r²SCAN run on PmMnOSe₂ (P4/nmm) finished: site moments without 4f moments (Mn) = 3.94 μB
r2SCAN+U run on double perovskite BaPrMn₂O₆ finished: site moments without 4f moments (Mn) = 3.13 μB